{"compound": "SrSnSe3", "space_group": "No. 14", "method": "r2SCAN+rVV10", "mean Bader basin volume (Sr) [Å³]": 21.0, "mean Bader basin volume (Sn) [Å³]": 18.1, "mean Bader basin volume (Se) [Å³]": 34.0}
{"compound": "ZrRuRhAl", "space_group": "No. 216", "method": "r2SCAN meta-GGA", "mean Bader basin volume (Zr) [Å³]": 11.9, "mean Bader basin volume (Ru) [Å³]": 21.2, "mean Bader basin volume (Rh) [Å³]": 20.9, "mean Bader basin volume (Al) [Å³]": 7.6}
{"compound": "Na3RuO4", "space_group": "No. 12", "method": "r2SCAN meta-GGA", "mean Bader basin volume (Na) [Å³]": 7.9, "mean Bader basin volume (Ru) [Å³]": 10.3, "mean Bader basin volume (O) [Å³]": 14.8}
{"compound": "Nb2Pd8Ga", "space_group": "No. 71", "method": "r2SCAN meta-GGA", "mean Bader basin volume (Nb) [Å³]": 12.9, "mean Bader basin volume (Pd) [Å³]": 16.8, "mean Bader basin volume (Ga) [Å³]": 11.2}
{"compound": "TlCuSc2S4", "space_group": "No. 63", "method": "r2SCAN meta-GGA", "mean Bader basin volume (Tl) [Å³]": 26.1, "mean Bader basin volume (Cu) [Å³]": 12.1, "mean Bader basin volume (Sc) [Å³]": 10.5, "mean Bader basin volume (S) [Å³]": 26.2}
{"compound": "CuCoMnO4", "space_group": "P4122", "method": "r2SCAN+U", "mean Bader basin volume (Cu) [Å³]": 11.8, "mean Bader basin volume (Co) [Å³]": 7.4, "mean Bader basin volume (Mn) [Å³]": 6.9, "mean Bader basin volume (O) [Å³]": 10.5}
{"compound": "Sr2N2F", "space_group": "No. 15", "method": "r2SCAN meta-GGA", "mean Bader basin volume (Sr) [Å³]": 18.9, "mean Bader basin volume (N) [Å³]": 16.7, "mean Bader basin volume (F) [Å³]": 18.6}
{"compound": "CuVF6", "space_group": "No. 2", "method": "r2SCAN meta-GGA", "mean Bader basin volume (Cu) [Å³]": 9.0, "mean Bader basin volume (V) [Å³]": 6.5, "mean Bader basin volume (F) [Å³]": 13.6}
{"compound": "Na2CrTi2Se6", "space_group": "No. 2", "method": "r2SCAN meta-GGA", "mean Bader basin volume (Na) [Å³]": 9.6, "mean Bader basin volume (Cr) [Å³]": 10.6, "mean Bader basin volume (Ti) [Å³]": 10.1, "mean Bader basin volume (Se) [Å³]": 32.7}
{"compound": "CsMoF7", "space_group": "No. 205", "method": "r2SCAN meta-GGA", "mean Bader basin volume (Cs) [Å³]": 34.8, "mean Bader basin volume (Mo) [Å³]": 7.9, "mean Bader basin volume (F) [Å³]": 15.2}
{"compound": "V3MoRu2", "space_group": "No. 123", "method": "r2SCAN meta-GGA", "mean Bader basin volume (V) [Å³]": 9.7, "mean Bader basin volume (Mo) [Å³]": 16.8, "mean Bader basin volume (Ru) [Å³]": 18.1}
{"compound": "C16H12BrFO2S", "space_group": "P-1", "method": "r2SCAN+rVV10", "mean Bader basin volume (C) [Å³]": 10.3, "mean Bader basin volume (H) [Å³]": 6.6, "mean Bader basin volume (O) [Å³]": 16.4, "mean Bader basin volume (S) [Å³]": 15.6, "mean Bader basin volume (Br) [Å³]": 36.6, "mean Bader basin volume (F) [Å³]": 16.5}
{"compound": "lithium strontium orthophosphate", "space_group": "No. 169", "method": "r2SCAN meta-GGA", "mean Bader basin volume (Li) [Å³]": 3.0, "mean Bader basin volume (Sr) [Å³]": 17.2, "mean Bader basin volume (P) [Å³]": 2.8, "mean Bader basin volume (O) [Å³]": 16.4}
{"compound": "BaAu4", "space_group": "C2/m", "method": "r2SCAN meta-GGA", "mean Bader basin volume (Ba) [Å³]": 25.6, "mean Bader basin volume (Au) [Å³]": 24.3}
{"compound": "Ti4AgZn5", "space_group": "No. 123", "method": "r2SCAN meta-GGA", "mean Bader basin volume (Ti) [Å³]": 12.2, "mean Bader basin volume (Ag) [Å³]": 17.3, "mean Bader basin volume (Zn) [Å³]": 17.6}
{"compound": "Sr2Ir3ZnGa4", "space_group": "P-4m2", "method": "r2SCAN meta-GGA", "mean Bader basin volume (Sr) [Å³]": 17.5, "mean Bader basin volume (Ir) [Å³]": 26.3, "mean Bader basin volume (Zn) [Å³]": 16.2, "mean Bader basin volume (Ga) [Å³]": 15.5}